First-principles data

Q: What does r2SCAN meta-GGA give for BaSrSn (space group Pnma)?
A: The rigidity modulus is 16.0 GPa, the elastic modulus (E) is 39.9 GPa, the Poisson ratio is 0.24, the volumetric mass density is 4.58 g/cm^3, the B is 25.8 GPa and the universal elastic anisotropy index is 0.19.

Q: What does r2SCAN meta-GGA give for Au3O2(CO3)2 (space group P21/c)?
A: The rigidity modulus is 19.3 GPa, the elastic modulus (E) is 51.7 GPa, the Poisson ratio is 0.34, the volumetric mass density is 6.95 g/cm^3, the B is 46.7 GPa and the universal elastic anisotropy index is 2.7.

Task: estimate the r2SCAN meta-GGA result for NaMo3Se3 (space group P63/m).
Answer: rigidity modulus 20.2 GPa, elastic modulus (E) 52.0 GPa, Poisson ratio 0.29, volumetric mass density 6.08 g/cm^3, B 30.4 GPa and universal elastic anisotropy index 5.8

Q: What does r2SCAN meta-GGA give for HfZrGe2As2 (space group P4mm)?
A: The rigidity modulus is 70.1 GPa, the elastic modulus (E) is 176 GPa, the Poisson ratio is 0.26, the volumetric mass density is 8.36 g/cm^3, the B is 120 GPa and the universal elastic anisotropy index is 0.78.

Q: What does r2SCAN meta-GGA give for CaRu2GeP (space group I4mm)?
A: The rigidity modulus is 72.5 GPa, the elastic modulus (E) is 181 GPa, the Poisson ratio is 0.25, the volumetric mass density is 6.78 g/cm^3, the B is 115 GPa and the universal elastic anisotropy index is 0.52.

Q: What does r2SCAN meta-GGA give for YPtAuGa2 (space group P4/nmm)?
A: The rigidity modulus is 28.7 GPa, the elastic modulus (E) is 79.9 GPa, the Poisson ratio is 0.39, the volumetric mass density is 10.8 g/cm^3, the B is 124 GPa and the universal elastic anisotropy index is 0.25.

Q: What does r2SCAN meta-GGA give for HfTiMoZn (space group P4mm)?
A: The rigidity modulus is 42.8 GPa, the elastic modulus (E) is 116 GPa, the Poisson ratio is 0.36, the volumetric mass density is 9.49 g/cm^3, the B is 133 GPa and the universal elastic anisotropy index is 0.43.

Q: What does r2SCAN meta-GGA give for BaMg2Al (space group Cmcm)?
A: The rigidity modulus is 18.8 GPa, the elastic modulus (E) is 46.0 GPa, the Poisson ratio is 0.22, the volumetric mass density is 2.88 g/cm^3, the B is 26.6 GPa and the universal elastic anisotropy index is 0.91.

Task: estimate the r²SCAN+rVV10 result for C6H4N2O7 (space group P21).
Answer: rigidity modulus 9.7 GPa, elastic modulus (E) 25.2 GPa, Poisson ratio 0.30, volumetric mass density 2.05 g/cm^3, B 20.0 GPa and universal elastic anisotropy index 4.3

Q: What does r2SCAN meta-GGA give for Sc3Zn2Al4 (space group C2/m)?
A: The rigidity modulus is 72.6 GPa, the elastic modulus (E) is 171 GPa, the Poisson ratio is 0.18, the volumetric mass density is 3.86 g/cm^3, the B is 86.7 GPa and the universal elastic anisotropy index is 0.20.

Task: estimate the r2SCAN meta-GGA result for X1-La2SiO5.
Answer: rigidity modulus 44.9 GPa, elastic modulus (E) 117 GPa, Poisson ratio 0.31, volumetric mass density 5.46 g/cm^3, B 85.4 GPa and universal elastic anisotropy index 2.6

Task: estimate the r2SCAN meta-GGA result for MgCo4Ge6 (space group I-42m).
Answer: rigidity modulus 77.6 GPa, elastic modulus (E) 197 GPa, Poisson ratio 0.27, volumetric mass density 7.22 g/cm^3, B 142 GPa and universal elastic anisotropy index 0.63

Task: estimate the r2SCAN meta-GGA result for Sr3WN4 (space group Pmn21).
Answer: rigidity modulus 17.4 GPa, elastic modulus (E) 48.7 GPa, Poisson ratio 0.40, volumetric mass density 5.38 g/cm^3, B 74.0 GPa and universal elastic anisotropy index 5.3

Q: What does r2SCAN meta-GGA give for LaOs2Al2B (space group P4/mmm)?
A: The rigidity modulus is 108 GPa, the elastic modulus (E) is 264 GPa, the Poisson ratio is 0.22, the volumetric mass density is 9.58 g/cm^3, the B is 151 GPa and the universal elastic anisotropy index is 0.32.

Task: estimate the r2SCAN meta-GGA result for Ti3Ta2Ge3 (space group P63/mcm).
Answer: rigidity modulus 66.8 GPa, elastic modulus (E) 175 GPa, Poisson ratio 0.31, volumetric mass density 9.01 g/cm^3, B 155 GPa and universal elastic anisotropy index 0.82

Q: What does r2SCAN meta-GGA give for Gd2SiO5 (space group C2/c)?
A: The rigidity modulus is 57.3 GPa, the elastic modulus (E) is 141 GPa, the Poisson ratio is 0.23, the volumetric mass density is 6.32 g/cm^3, the B is 83.5 GPa and the universal elastic anisotropy index is 0.64.
Experimentally, Gd2SiO5 (P21/c) has a density of 6.71 g/cm³ (298 K, Ce-activated).

Q: What does r2SCAN meta-GGA give for BaRu2P2 (space group I4/mmm)?
A: The rigidity modulus is 52.3 GPa, the elastic modulus (E) is 133 GPa, the Poisson ratio is 0.27, the volumetric mass density is 6.69 g/cm^3, the B is 90.3 GPa and the universal elastic anisotropy index is 1.5.

Q: What does r2SCAN meta-GGA give for LaRuGa3 (space group Pm-3m)?
A: The rigidity modulus is 56.3 GPa, the elastic modulus (E) is 144 GPa, the Poisson ratio is 0.28, the volumetric mass density is 7.85 g/cm^3, the B is 107 GPa and the universal elastic anisotropy index is 0.31.

Q: What does r2SCAN meta-GGA give for Sr2Ga3Ge (space group Fmmm)?
A: The rigidity modulus is 44.1 GPa, the elastic modulus (E) is 103 GPa, the Poisson ratio is 0.17, the volumetric mass density is 5.02 g/cm^3, the B is 49.4 GPa and the universal elastic anisotropy index is 0.48.

Task: estimate the r2SCAN meta-GGA result for Mg2Zn4Ga3 (space group P-1).
Answer: rigidity modulus 16.2 GPa, elastic modulus (E) 45.0 GPa, Poisson ratio 0.39, volumetric mass density 5.70 g/cm^3, B 68.0 GPa and universal elastic anisotropy index 3.5

Q: What does r2SCAN meta-GGA give for Mg2Zr2Ti (space group I4/mmm)?
A: The rigidity modulus is 40.5 GPa, the elastic modulus (E) is 101 GPa, the Poisson ratio is 0.25, the volumetric mass density is 4.26 g/cm^3, the B is 66.9 GPa and the universal elastic anisotropy index is 1.2.

Task: estimate the r²SCAN+U result for LiLa4NiO8 (space group Cmmm).
Answer: rigidity modulus 81.9 GPa, elastic modulus (E) 207 GPa, Poisson ratio 0.27, volumetric mass density 6.85 g/cm^3, B 147 GPa and universal elastic anisotropy index 0.12

Q: What does r2SCAN meta-GGA give for Pd3Ga2 (space group I4/mmm)?
A: The rigidity modulus is 34.9 GPa, the elastic modulus (E) is 97.7 GPa, the Poisson ratio is 0.40, the volumetric mass density is 10.5 g/cm^3, the B is 161 GPa and the universal elastic anisotropy index is 6.2.

Task: estimate the r2SCAN meta-GGA result for Fe5Al3B2 (space group P4/mbm).
Answer: rigidity modulus 56.3 GPa, elastic modulus (E) 150 GPa, Poisson ratio 0.34, volumetric mass density 5.90 g/cm^3, B 153 GPa and universal elastic anisotropy index 5.6